Calculations on the Au6CuIn2 (001) surface (space group P4_2/mnm, no. 136) (film 4.0 angstroms in thickness) with optB88-vdW yield a work function of 4.28 eV.
With HSE06, we obtain for the HfPd3Al2 (10-10) surface (space group P-3m1, no. 164) (film 3.8 angstroms in thickness) a work function of 3.63 eV.
With r2SCAN, we obtain for the SrCaSi4 (11-20) surface (space group P-3m1, no. 164) (film 5.9 angstroms in thickness) (remark: doubtful) a work function of 3.69 eV.
With HISS, we obtain for the ZrIn2Al (100) surface (space group I4/mmm, no. 139) (film 6.2 angstroms in thickness) a work function of 4.27 eV.
With SOGGA, we obtain for a thin film exposing the (100) face of Sr2Ni3 (thickness ≈ 8 Å) a work function of 2.78 eV.
With PBEsol, we obtain for the TiTa2Mo (010) surface (space group Immm, no. 71) (film 6.9 angstroms in thickness) a work function of 4.76 eV.
Calculations on the Mg4Au3As (10-10) surface (space group R-3m, no. 166) (film 6.7 angstroms in thickness) with r2SCAN yield a work function of 3.98 eV.
Calculations on the (010) surface of TaWN2 (space group Cmc21) (8.7 Å film) with LDA yield a work function of 4.42 eV.
With MVS, we obtain for the VMo2 (001) surface (space group I4/mmm, no. 139) (film 9.2 angstroms in thickness) a work function of 3.98 eV.
Calculations on the ScAuIn (10-10) surface (space group P-62m, no. 189) (film 11.0 angstroms in thickness) with r2SCAN yield a work function of 4.48 eV.
With optB88-vdW, we obtain for the Na2TiNi2S4 (010) surface (space group C2/m, no. 12) (film 5.2 angstroms in thickness) a work function of 4.01 eV.
With TM, we obtain for a thin film exposing the (100) face of Fe2RhAu (~8 Å thick ({110} of the parent tetragonal lattice)) a work function of 4.81 eV.